First-principles data

Crystal; Case; Functional; Remark; Nuclear quadrupole coupling constant for niobium-93 [MHz]
baddeleyite-type HfO₂; niobium-nitrogen pair (Nb_Hf–Nᵢ), charge -1, spin 1/2, about C1 symmetry, nucleus: Nb with 7 O at 2.00 to 2.33 Å and 1 N at 2.10 Å, part of the defect and with the most spin; r2SCAN on HSE06 geometries; "not checked against measurements; this charge is never the stable one"; 66.8